Computed values

rev-vdW-DF2 predicts that adsorbed CH2N on θ-CuAl2(101) with mixed Al/Cu termination (remark: this method missed its lab check) has a formation energy (gas-phase references: CH4, NH3, H2) of 1.05 eV.

r²SCAN-D4//ωB97X-D3(BJ) predicts that the product complex of the gas-phase protolysis Co(CH2CHCH2)(CO)3 + HI → CoI(CO)3 + CH3CHCH2 (singlet) (remark: not checked against measurements) has a H − H(separated reactants) at 298 K of -82.5 kJ/mol.

r²SCAN+rVV10 predicts that an O atom (bonded to 2 O) of intact adsorbed O3 on bare monoclinic-phase HfO2 (001) substrate (coverage 0.95 per nm²) (remark: the surface is metastable, as it has a lower form; at best metastable, as a reacted form is lower; a bond of the surface opens) has a smallest bonded O–O distance of 1.32 Å, a length of the longest oxygen–oxygen bond of 1.51 Å and a height z (z = 0 at the top heavy atom of the adsorbate-free surface) of 1.4 Å.

RPBE ΔSCF on r²SCAN+rVV10 geometries gives a surface Ni atom (bonded to 4 Si, and to C of the adsorbate; 0.1 Å above the adsorbate-free surface's top heavy atom) beside intact adsorbed CpH on bare NiSi(010), in the setting Pnma, whose b is the shortest axis (coverage 0.89 per nm²) (remark: its lab check passed, but had no case like this; the thin slab distorts; the surface is metastable, as it has a lower form; its calibration, in a metal, may not carry over) a Ni 2p3/2 core-level binding energy (CLBE, Fermi-level reference, aligned to one measured peak) of 852.88 eV.

HSE06-D3(BJ)//r²SCAN+rVV10 gives the reaction Hf* + 4 F* + 2 Si(CH3)3(OCH3)(g) → Hf vacancy + HfF2(OCH3)2(g) + 2 SiF(CH3)3(g) at a top Hf atom (originally bonded to 6 F; already out on the surface, 6.3 Å from its lattice site) on fluorinated monoclinic HfO2(-111) surface at a F coverage of 18.3 nm⁻² (in a rebuilt form of the surface, 1.31 nm² cell) (remark: r2SCAN+rVV10 missed its lab check on which materials etch; the surface has many rebuilt forms, and lower ones may exist; the surface is metastable, as it has a lower form) an overall ΔE per removed atom of 2.16 eV.

rev-vdW-DF2 gives the band of the C-C stretch of CH2 bonded to C and Si (mixed with the C-C stretch of CH3 bonded to C; rock of CH3 bonded to C; the lower in wavenumber of 2 such; one mode per cell) at the reacting site after the step O-H* + Si(nPr)Cl3 → O-Si(nPr)Cl2* + HCl on hydroxylated α-Al2O3(0001) surface with 15.3 bridging OH groups per nm² (1.4 nm² cell) (remark: the product may have lower forms) an average bond length for the stretching mode of 1.537 Å.

harmonic transition-state theory on rev-vdW-DF2 gives the reaction BH3* + I* → BH2* + HI* on Mo(321) precovered with 6.3 I per nm² (1.11 nm² cell) (remark: this method missed its lab check on clean surfaces' barriers; an adsorbed state may be short-lived; the barrier may be too high, as the path starts above the reactants' lowest state; the layer rearranges into a higher form than its reference, and a lower one may exist) a log10(k_rev/s⁻¹) at 300 °C, per site at unit coverages of 5.5.

r²SCAN+rVV10 gives ZrN(100), bare before modification, with each of 7.2 N per nm² replaced by 2 O (0.84 nm² cell) (remark: a rebuilt layer, which a real surface needn't reach; from a provisional projection) an ICOHP(O-Zr), mean for added O bonded to 2 Zr of -6.29 eV and an ICOBI bond index of the O–Zr bonds, averaged over added O with Zr coordination number 2 of 0.91.

RPBE predicts that O2 adsorbed on bare TaC(100) (coverage 0.78 per nm², intact) (remark: the same calculation in r2SCAN+rVV10 missed its lab check; at best metastable, as a reacted form is lower in r2SCAN+rVV10) has an adsorbate binding energy Eb (more negative = stronger binding) of -2.23 eV.

LC-ωPBE-D3(BJ)/SMD//B3LYP-D4 predicts that oxidation of the Ge-Ge bond of cluster-model germanium, GeH(GeH3)(OH)-GeH3, by H2O2 with added NH3 in water (3 further explicit waters, etchant at 1 mol/L, its parts already together, an alternative to the lowest path found, multistep oxidation) (remark: this method missed its lab check; ωB97M-V's barriers for Ge and SiGe are far above those from measured etch rates) has a Gibbs free energy barrier at 25 °C (largest rise from the reactants or any preceding minimum) of 141.9 kJ/mol.

ωB97X-D3(BJ) gives the transition state of the gas-phase protolysis MoCl4 + HBr → MoBrCl3 + HCl (triplet path) a H-Cl distance (forming bond) of 1.33 Å and a Mayer bond order of the forming H-Cl bond of 0.81.

rev-vdW-DF2 predicts that an ordered monolayer of the phosphonic acid C8H19O3P (R-PO(OH)2 → RPO3* + H2, R = octyl) on clean Ir(111) (5.24 molecules per nm², 1 per cell) (remark: this kind of calculation missed its lab check; such changes were mostly too negative) has a coating-induced work function change of -2.08 eV.

transition-state theory on rev-vdW-DF2//r²SCAN+rVV10 gives the reaction O-SiH2(NEt2)* + H2O2 → O-SiH2(OOH)* + HNEt2 (co-reactant's ligand exchange; following O-H* + SiH2(NEt2)2 → O-SiH2(NEt2)* + HNEt2; the grafted Si is bonded to one O of the surface) on α-cristobalite SiO2(101) with 4.9 single silanols per nm² (1.63 nm² cell) (remark: r2SCAN+rVV10 missed its lab check on barriers; other bonds change too) a log10(r/s⁻¹) per free site from the gas at 1 Torr and 100 °C of 4.4, a log10(r/s⁻¹) per free site from the gas at 1 Torr and 200 °C of 3.8, a log10(r/s⁻¹) per free site from the gas at 1 Torr and 300 °C of 3.4, a log10(r/s⁻¹) per free site from the gas at 1 Torr and 400 °C of 3.1, a lg(k/s⁻¹) for passage over the barrier from the adsorbed state at 100 °C of 8.8 and a lg(k/s⁻¹) for passage over the barrier from the adsorbed state at 200 °C of 9.6.

r²SCAN+rVV10 gives a surface O atom (bonded to 3 La, and to B of the adsorbate; 0.1 Å above the adsorbate-free surface's top heavy atom) beside reacted B2H6 (rearranged) on bare hexagonal La2O3(0001) (coverage 0.83 per nm²) (remark: other products may be lower) a min. O-La bond distance of 2.43 Å, a length of the longest oxygen–lanthanum bond of 2.48 Å and a bond length between surface O and adsorbate B of 1.43 Å.

rev-vdW-DF2 gives the reaction Ti(CH3)Cl3* → Ti(CH2)Cl3* + H* on Al-terminated γ-TiAl(110) precovered with 3.7 CH3CH(CH2)CH3 per nm² (1.37 nm² cell) (remark: this method missed its lab check on clean surfaces' barriers; the layer rearranges into a higher form than its reference, and a lower one may exist; the barrier may be too high, as the path starts above the reactants' lowest state; the surface itself rearranges; may include a further rebuilding of the surface) an Ea from the adsorbed reactant of 0.52 eV.

r²SCAN-D4/SMD//B3LYP-D4 gives the aqueous cleavage of the Ge-Ge bond of Ge(OH)2-Ge on an edge of a ten-atom cage cut from germanium and capped with H, as on a (100) face (a cluster model of germanium) by F⁻ (3 further explicit waters, etchant at 1 mol/L, associative path) (remark: this method missed its lab check) a G_rel of the product complex (25 °C, reference: infinitely separated reactants) of 51.0 kJ/mol.

PBEsol ΔSCF on r²SCAN+rVV10 geometries predicts that a surface As atom (bonded to 3 In, and to Hf of the adsorbate; 0.2 Å below the adsorbate-free surface's top heavy atom) beside the adsorbed product of the step Hf(NMe2)4 → Hf(NMe2)3* + NMe2* on InAs(110) (clean surface) (coverage 0.64 per nm²) (remark: its lab check passed, but had no case like this; the product may have lower forms) has an As 3d5/2 relative binding energy (substrate line set to zero) of -0.04 eV.

PBE0-D3(BJ) on r²SCAN+rVV10 geometries gives the reaction Si-O + H2 → Si-H + H-O of one molecule with one Si-O bond in SiOₓ (amorphous, x = 1.75, cell formula Si40O70) (at one 1.62 Å bond picked as typical, with the attacked Si bonded to 4 O, and the leaving O to 2 Si at an angle of 125° to the bond) (remark: the same calculation in r2SCAN+rVV10 missed its lab check on reaction energies; the glass is a bond-switching model) a reaction energy ΔE referenced to the isolated molecule and the bare glass, negative if favorable of 1.51 eV.

r²SCAN+rVV10 predicts that the short-circuited Pt/BaTiO3/Pt heterostructure (tetragonal P4mm film, all layers (001)-oriented) (17 cation planes thick, ending in TiO2, fcc Pt strained to fit the film, abrupt single-domain model, with Al in place of all the outermost cations at its top interface, polarized toward the top interface, reached by spontaneous reversal from the opposite polarity, at the interface that the polarization points toward) (remark: not checked against measurements) has an O(film)–Pt(electrode) contacts per unit interface area of 12.7 per nm², a min. contact length (film O to electrode Pt) of 2.11 Å, an avg. contact length, film O to electrode Pt of 2.11 Å, an Al(film)–Pt(electrode) contacts per unit interface area of 25.4 per nm², a min. contact length (film Al to electrode Pt) of 2.94 Å and an avg. contact length, film Al to electrode Pt of 2.94 Å.

DD-PBE0 on r²SCAN geometries gives interstitial Ge in a-SiOₓ with stoichiometry parameter x = 1.5 (Fermi level at mid-gap) (remark: not checked against measurements; the glass is a bond-switching model; no lower charge was tried) a q of the most stable charge state of 0.00 e.

DFT (r2SCAN) predicts that a Ga atom (bonded to 4 O; 3.12 Å from the defect) at an O vacancy holding one H (charge -1; as H on metal; the missing O was bonded to 2 Ga and 1 Zn; nearest metals Ga at 1.4 Å, Ga at 2.0 Å, Zn at 2.0 Å, Ga at 3.3 Å and Ga at 3.5 Å) in amorphous Ga-Zn mixed oxide with a molar Ga-to-Zn ratio of 1:1 (remark: not checked against measurements; a learned potential made the glass; metals trap two of the electrons; includes a lasting rearrangement of the glass; without the cell's charged background, about 0.2 eV higher per unit of positive charge; with the core hole its sign may differ) has a Ga 1s BE shift (initial state only) vs. mean Ga BE of the defect-free film of -0.04 eV and an initial-state Ga 1s core-level binding energy shift relative to the same atom in the defect-free structure of 0.01 eV.

HSE06 on r²SCAN geometries predicts that Ir_Si at the 30° Shockley partial in Si (Fd-3m, cubic) (Burgers vector 1/6⟨112⟩, line along ⟨110⟩, glide plane (111), core structure: glide set, with its core atoms paired along the line, one defect per 15.4 Å of line) (remark: the same calculation in r2SCAN missed its lab check) has a binding energy to the dislocation (positive = attractive) for a mid-gap Fermi level, charge state -1 at the core and +1 in the bulk of 0.63 eV, a binding energy to the dislocation in charge state +1 (positive = attractive) of 0.09 eV, a binding energy to the dislocation in charge state 0 (positive = attractive) of 0.42 eV and a binding energy to the dislocation in charge state -1 (positive = attractive) of 1.01 eV.

DFT (r2SCAN) predicts that B-site vanadium in cubic BN has a d_min(V–N), q = +1 of 1.78 Å, a V displacement from the ideal lattice site, charge state +1 of 0.03 Å, a d_min(V–N), q = -1 of 1.85 Å and a V displacement from the ideal lattice site, charge state -1 of 0.07 Å.

rev-vdW-DF2 with HSE06 band edges predicts that interstitial W in InAlP2 (P-4m2) (with the pure elements as reservoirs) (remark: a lower state may be missing; not checked against measurements) has a formation energy for EF in the middle of the band gap of 4.71 eV and a q minimizing the formation energy E_f(q) at EF = Eg/2 above the VBM of 0.00 e.

HSE06 on r²SCAN geometries predicts that an O atom (bonded to 3 Ga; 2.78 Å from the defect) at interstitial H (charge +1; as a hydroxyl; nearest metals Ga at 2.3 Å, Ga at 2.4 Å, Ga at 2.7 Å, Ga at 3.0 Å and Ga at 3.0 Å) in amorphous In-Ga-Zn oxide (In:Ga:Zn = 1:4:1) (remark: such values missed their lab check; a learned potential made the glass) has an oxygen-17 quadrupolar coupling C_Q of 4.42 MHz.

ωB97M(2) with measured sublimation enthalpies gives the reaction Ni(EtCp)2(g) + 5 chd(g) → Ni(s) + 2 EtCpH(g) + 5 C6H6(g) + 4 H2(g) (EtCpH: 1-ethylcyclopentadiene, chd: 1,3-cyclohexadiene) (remark: the same calculation in ωB97M-V missed its lab check) a ΔH_rxn(298 K) of -1.06 eV.

r²SCAN on r²SCAN+rVV10 geometries predicts that a C atom (in C2F3O2; bonded to 2 O and C) of the adsorbed product of the step OH* + CF3COOH → O2CCF3* + H2O on hydroxylated β-Ga2O3(010) surface with 5.8 terminal and 5.8 bridging OH groups per nm² (coverage 0.73 per nm²) (remark: the product may have lower forms; less sure, as electrons probably drifted into a level that the hole pulls down) has a q_Bader(C) with the core hole (hole charge included) of 0.52 e and an increase in the adsorbate's Bader electron population with the core hole (an overestimate of the charge transfer) of 0.24.

HSE06 (relaxed in HSE06) predicts that amorphous InGaZnO4 (quenching rate = 270 K/ps) with one O atom replaced by F (remark: a learned potential made the glass; not checked against measurements; a lower hop is often missed; one hop doesn't show how mobile it is) has a spread (standard deviation) across sites of the lowest one-hop diffusion barrier of F, charge +1 of 0.57 eV.

DFT (r2SCAN) gives Cu solute atom at the [1-10]-axis Σ3 symmetric tilt CSL boundary on the (112) plane of bcc W (one solute atom per 0.74 nm²) (remark: only its sign was checked against measurements) a Rice-Wang strengthening energy per solute atom (positive = strengthening, negative = embrittling), solute in its most stable site on either fracture surface of -1.25 eV and a change in work of separation per unit area (solute at its most stable site on either fracture surface) of -0.27 J m-2.

ωB97X-D3(BJ) predicts that the gas-phase protolysis Cu(iPr-amd) + (CH3)3CNH2 → Cu((CH3)3CNH) + HiPr-amd (HiPr-amd: N,N'-diisopropylacetamidine, iPr-amd: N,N'-diisopropylacetamidinate) has an activation entropy ΔS‡ at 298 K and 1 bar for the singlet pathway from isolated reactants of -196.2 J/(mol K) and a zero-point energy of the singlet transition state relative to the separated reactants of -4.7 kJ/mol.

DFT-PBEsol gives Cu diffusion along the Σ5 (310)[001] symmetric tilt grain boundary in fcc Rh (remark: the same calculation in r2SCAN missed its lab check) a segregation energy referenced to the solute's lowest-energy site in bulk Rh (negative values favor segregation) of -0.21 eV.

hybrid DFT (HSE06) gives an O atom (bonded to 1 Si at 1.59 Å and 1 Sb at 1.92 Å with an angle of 170°; bonded to the added Sb; 3.8 Å into the amorphous SiO2 from the interface) at a Si dangling bond (backed by three O) with Sb in place of the Si (charge 0; 3.0 Å into the amorphous SiO2 from the interface) in a stack of SiO2-on-silicon system with (001) substrate orientation (remark: one small model of the interface) a net charge on O from ground-state IAO population analysis of -0.94 e.